* K<sub>2</sub>AgVCl<sub>6</sub> (space group P-3m1), (10-10) surface plane, d<sub>slab</sub> = 5.9 Å: PBEsol electron work function 4.46 eV
* Ti<sub>3</sub>V<sub>2</sub>C<sub>5</sub>, (010) film, ≈8 Å thick, Ti → Cr substitution at the outermost Ti sites: HSE06 (remark: doubtful) electron work function 4.48 eV
* TiCo (space group Pnma), (100) surface plane, d<sub>slab</sub> = 13.0 Å: optB88-vdW electron work function 3.06 eV
* SnAu (space group Pm-3m), (110) surface plane, d<sub>slab</sub> = 9.9 Å: MS0 electron work function 4.37 eV
* HfPdAgIn (space group F-43m), (110) surface, 11.6 Å film: PBEsol electron work function 4.41 eV
* Y<sub>2</sub>ZrAs<sub>3</sub> (space group I4/mmm), (001) surface plane, d<sub>slab</sub> = 16.8 Å: mBEEF electron work function 3.29 eV
* Sc<sub>5</sub>PdNi<sub>4</sub> (space group P4/mmm), (110) surface plane, d<sub>slab</sub> = 8.9 Å: AM05 electron work function 2.84 eV
* IrPt<sub>3</sub>Ni<sub>3</sub> (space group R-3), (0001) surface plane, d<sub>slab</sub> = 8.6 Å: HISS (remark: doubtful) electron work function 4.88 eV
* V4WRu, (110) film, about 8 Å thick, with Os for the outermost Ru: HSE06 electron work function 4.90 eV
* Fe<sub>3</sub>Al<sub>2</sub>B<sub>2</sub> (space group Cmmm), (110) surface plane, d<sub>slab</sub> = 8.5 Å: HISS (remark: doubtful) electron work function 4.48 eV
* Ca2ScO3 (space group Immm), (001) surface, 4.9 Å film: r²SCAN electron work function 3.09 eV
* Nb2Cu, (001) film, about 9 Å thick, with Zr for the outermost Nb: PBEsol electron work function 3.92 eV
* Rh<sub>3</sub>Ni<sub>4</sub>, (001) film, ~12 Å thick ({100} of the parent cubic lattice), outermost Rh replaced by Ru: PBEsol electron work function 5.28 eV
* V<sub>2</sub>IrC, (11-20) film, ~7 Å thick, indexed on the ordered crystal's axes: r²SCAN electron work function 4.17 eV
* WTi3C4 (space group I4/mmm), (100) surface, 8.6 Å film: HSE12s electron work function 3.90 eV
* HfCu2 (space group P6/mmm), (11-20) surface, 8.4 Å film: PBEsol electron work function 4.33 eV